Computed values

formula & symmetry & method & remark & formation energy [eV per atom] & experiment \\
\hline
Dy4Fe7P2 & Pbam & DFT (PBE) & - & -0.3 & - \\
Nb2C & P-3m1 & DFT (r2SCAN) & doubtful: it includes the strain energy of another functional's geometry & -0.6 & Nb2C (phase not stated): formation enthalpy = -45.4 kcal/mol, or -0.656 eV/atom (298 K) \\
BaSrRuSnO6 & I-4 & DFT (r2SCAN) & doubtful: it includes the strain energy of another functional's geometry & -2.2 & - \\
Hf2GeSiO8 & Imm2 & DFT (r2SCAN) & - & -3.0 & - \\
Ac3In & P6_3/mmc & DFT (PBEsol) & - & -0.2 & - \\
MgCd2ZnS4 & P3m1 & DFT (r2SCAN) & - & -1.0 & - \\
CaMgTi2O6 & Imm2 & DFT (PBE) & - & -3.0 & - \\
InGa3AlSb5 & Imm2 & DFT (PBE) & - & -0.1 & - \\
ordered Ge0.5Si0.5C & P-6m2 & rev-vdW-DF2 & - & 0.6 & - \\
Mg3CdZn2O6 & P3m1 & DFT (PBE) & - & -2.0 & - \\
PbHgSTe & P4/mmm & DFT (PBEsol) & - & -0.2 & - \\
GaVS4 & Cmmm & DFT (r2SCAN) & doubtful: it includes the strain energy of another functional's geometry & -0.6 & - \\
Sn2Ge2Se3Te3 & Cm & DFT (LDA) & - & -0.2 & - \\
Nb2WVO8 & Cmm2 & DFT (PBE) & not the ground state; doubtful: it includes the strain energy of another functional's geometry & -2.3 & - \\
Cs2AuGaI6 & P4/mmm & DFT (PBE) & - & -0.9 & - \\
TiN & P6_3/mmc & vdW-DF-cx & doubtful: it includes the strain energy of another functional's geometry & -1.9 & TiN (B1, Fm-3m): formation enthalpy = -337.9 kJ/mol (298.15 K) \\
Sc2InGaN4 & P2/m & DFT (PBEsol) & - & -1.0 & - \\
In3GaAsBi3 & Pmm2 & AM05 & - & 0.0 & - \\
ordered Ge0.25Si0.75O2 & P3 & SevenNet-0 (machine-learned potential) & - & -2.5 & - \\
SrNbO3 & Cmcm & DFT (PBE) & doubtful: it includes the strain energy of another functional's geometry & -2.7 & - \\
Ba3TaTi2O9 & P4/mmm & DFT (PBE) & - & -3.1 & - \\
Ge7S2Se5 & C2/m & DFT (LDA) & doubtful: it includes the strain energy of another functional's geometry & -0.3 & - \\
orthorhombic tridymite (SiO2) & C222_1 & DFT (PBEsol) & - & -2.9 & SiO2 (alpha quartz, P3121): formation enthalpy = -910.94 kJ/mol \\
ordered Sn0.0625Ge0.0625Si0.875 & P-42m & vdW-DF-C09 & doubtful: it includes the strain energy of another functional's geometry & 0.0 & - \\